First-principles data

We ran r2SCAN on Zr6SnPb (P-6m2) (1 + 1 superlattice) and found that its mass per unit volume is 8.018 g/cm^3, its average nearest-neighbour interatomic distance is 3.161 Å, its unit-cell parameter a is 6.335 Å, its c-axis length is 5.203 Å, its average distance d_avg from Sn to the 12 nearest atoms is 3.171 Å and its average distance d_avg from Pb to the 12 nearest atoms is 3.174 Å.

When the Pd-Pt-In-Ga compound PdPtIn3Ga (Pma2, orthorhombic) (2 + 2 superlattice) is calculated with r2SCAN (remark: doubtful: differences from other cells or methods may come from unequal k-meshes, smearings or other settings), the mass per unit volume is 9.464 g/cm^3, the average nearest-neighbour interatomic distance is 2.718 Å, the unit-cell parameter a is 8.865 Å, the b is 6.382 Å, the c-axis length is 8.879 Å and the average distance d_avg from Pt to the 8 nearest atoms is 2.733 Å.

We ran r2SCAN on Ag2ZnCdInGa (Pm, monoclinic) (2 + 2 superlattice) (remark: doubtful: the cells may differ in a second way, such as a distortion that only some of them made, so their differences needn't come from the stated change) and found that its mass per unit volume is 8.500 g/cm^3, its average nearest-neighbour interatomic distance is 2.784 Å, its average distance d_avg from Zn to the 12 nearest atoms is 2.933 Å and its average distance d_avg from Cd to the 12 nearest atoms is 3.083 Å.

When Ce2Co2SiGeH2 (P4mm) (1 + 1 superlattice) is calculated with r2SCAN, the mass per unit volume is 7.207 g/cm^3, the average nearest-neighbour interatomic distance is 2.326 Å, the unit-cell parameter a is 3.924 Å, the c-axis length is 7.496 Å, the average distance d_avg from Ge to the 4 nearest atoms is 2.347 Å and the average distance d_avg from Si to the 4 nearest atoms is 2.269 Å.